Simulation summary

At the DFT-PBEsol level, LaCoSi (P4/nmm) shows a bulk modulus B0 of 59 GPa.

At the r2SCAN+D4 level, monoclinic O15S2Te3 (C2/c) shows a bulk modulus B0 of 40 GPa.

According to DFT-r2SCAN, rhombohedral Cu28Ga11Zn12 (R3m) has a bulk modulus B0 of 128 GPa.

At the DFT-r2SCAN level, trigonal Co2Pt7 (P-31m) shows a bulk modulus B0 of 246 GPa.

According to DFT-r2SCAN, hexagonal IrRu3 (P6_3/mmc) has a bulk modulus B0 of 353 GPa.

At the r2SCAN+rVV10 level, rhombohedral As2Ba6Cd2S5 (R-3m) shows a bulk modulus B0 of 48 GPa.

At the r2SCAN+D4 level, Bi(TeO3)I (P21/c) shows a bulk modulus B0 of 26 GPa.

According to r2SCAN+D4, tetragonal CdF2·2H2O (I-4m2) has a bulk modulus B0 of 60 GPa.

According to DFT-r2SCAN, GdNi3 (P63/mmc) has a bulk modulus B0 of 138 GPa.

At the DFT-r2SCAN level, orthorhombic AgBa3CdF3S3 (Pmmn) shows a bulk modulus B0 of 55 GPa.

According to DFT-r2SCAN, rhombohedral C2Hf2NO2Zr2 (R-3m) has a bulk modulus B0 of 228 GPa.

According to DFT-r2SCAN, orthorhombic AlBaO4Sm (P2_12_12_1) has a bulk modulus B0 of 121 GPa.

At the DFT-r2SCAN level, CaPr2Y2Pt2Bi (I-42m) shows a bulk modulus B0 of 58 GPa.

According to DFT-r2SCAN, hexagonal PaPt3 (P6_3/mmc) has a bulk modulus B0 of 219 GPa.

At the DFT-r2SCAN level, tetragonal BaHO2Y (P4/mmm) shows a bulk modulus B0 of 94 GPa.

At the r2SCAN+rVV10 level, LiHg2Cd8MoS12 (P1) shows a bulk modulus B0 of 55 GPa.